At the PBE level, the α-NiS(10-10) surface (slab thickness = 11.8 Å) shows a work function of 5.16 eV.
At the PBEsol level, a freestanding sheet of monoclinic GeSSe (space group P2/m) (1-layer-thick film) shows a work function of 5.74 eV.
At the optB86b-vdW level, the monoclinic LiAsSe2(110) surface (space group C2/m) (slab thickness = 5.4 Å) (remark: doubtful: it includes the strain energy of another functional's geometry) shows a surface formation energy of 0.29 J/m2.
According to r2SCAN, the neutral Al_Ga defect (site 5 of 5) in trigonal ordered Ga0.625Al0.375N (space group P3m1) (supercell of 48 atoms) has an average outward relaxation of the first-neighbor shell around the defect of -0.050 Å and a displacement d_max of the most displaced host atom of 0.057 Å.
According to r2SCAN+D3(BJ), the neutral V_Bi defect (site 4 of 4) in triclinic Bi4InSbTe9 (space group P1) (supercell size: 30 atoms, reference: pure elements) (remark: doubtful: it includes the strain energy of another functional's geometry) has an E_f of 2.02 eV.
According to GFN1-xTB (tight binding), the neutral V_S defect (site 3 of 4) in trigonal TaW3S4Se4 (space group P3m1) (supercell of 36 atoms) has a DOS within ~0.4 eV of EF of 0.284 states/eV per atom.
According to vdW-DF-cx, the (001) surface of B20 NiSi (space group P213) (6.8 Å film) (remark: doubtful: it includes the strain energy of another functional's geometry) has a surface formation energy of 1.41 J/m2.
At the PBEsol level, the rhombohedral ordered PbS0.5Se0.5(11-20) surface (space group R-3m) (slab thickness = 8.6 Å) (remark: doubtful: it includes the strain energy of another functional's geometry) shows a surface formation energy of 0.36 J/m2.
According to PBE+D3(BJ), monoclinic zirconium tin platinum selenide (ZrSn2PtSe8) (space group P2/m) (remark: without LO-TO splitting) has a highest optical phonon frequency at Γ of 232 1/cm.
According to PBEsol, orthorhombic intermetallic CoPt2Ni (space group Cmmm) has a DOS within ~0.4 eV of EF of 1.291 states/eV per atom, an electron spin polarization in an energy window around EF of -46.21 % and a highest spin magnetic moment among all atomic sites of 1.915 Bohr magnetons.
At the PBE+U level, the N_O defect in rhombohedral cadmium iron oxide (CdFeO2) (space group R-3m) (with 12.5% nitrogen) shows a DOS within ~0.4 eV of EF of 0.230 states/eV per atom, an electron spin polarization in an energy window around EF of -91.90 %, a net magnetic moment of the simulation cell (spin only) of 17.08 Bohr magnetons and a highest spin magnetic moment among all atomic sites of 3.838 Bohr magnetons.
In experiments on MgSeO4 (phase not stated), the formation enthalpy is -968.51 kJ/mol (298 K). According to MACE-MPA-0 (machine-learned potential), orthorhombic MgSeO4 (space group Cmcm) has an E_f of -1.58 eV/atom.
According to PBEsol, orthorhombic rhodium iridium oxide (RhIrO4) (space group Cmmm) has an E_f of -0.94 eV/atom.
According to optB86b-vdW, P substituting for Si (site 3 of 5) in Sn2Ge5Si5 (space group Pm) (1 in 10) has a computed HOMO-LUMO gap of 0.000 eV.
Experimentally, RbF (Fm-3m) has a band gap of 10.4 eV. According to r2SCAN, rock-salt RbF has a computed band gap of 6.37 eV.
At the PBE+D3 level, trigonal magnesium cadmium zinc telluride (MgCdZnTe3) (space group P3m1) shows a me* of 0.09 m0.
According to r2SCAN+D3(BJ), a sheet of Sb2OS2 (space group C2/m) (2 layers) has an ionization potential (IP) of 5.46 eV.
At the PBEsol level, the Sb_Sn defect (site 3 of 4) in monoclinic tin silicide (SnSi2) (space group Cm) (1/12 substitution) shows a substitutional energy of 0.38 eV.
According to r2SCAN, a neutral Al vacancy in BaAl2 (space group Fd-3m) (24-atom cell, Al-rich) has an E_f of 0.94 eV.
According to PBE, the neutral In_P defect (site 5 of 6) in trigonal indium gallium phosphide (InGa5P6) (space group P3m1) (supercell size: 36 atoms, reference: pure elements) has an E_f of 2.93 eV.
At the PBEsol level, the rhombohedral Cs2PtCl3I3(11-20) surface (space group R3m) (slab thickness = 4.0 Å) (remark: doubtful: it includes the strain energy of another functional's geometry) shows a surface formation energy of 0.13 J/m2.
At the LDA level, the monoclinic intermetallic Co3NiCu2(100) surface (space group C2/m) (slab thickness = 8.3 Å) shows a DOS within ~0.2 eV of EF of 1.280 states/eV per atom, an electron spin polarization in an energy window around EF of -74.88 % and a highest spin magnetic moment among all atomic sites of 1.555 Bohr magnetons.
According to LDA, the MnP-type PdSi(001) surface (space group Pnma) (slab thickness = 12.2 Å) (remark: doubtful: it includes the strain energy of another functional's geometry) has a surface formation energy of 2.03 J/m2.
At the PBEsol level, monoclinic HfSnSiGeO8 (space group Cm) (remark: doubtful) shows an orientationally averaged effective hole mass (harmonic average) of 6.829 m0.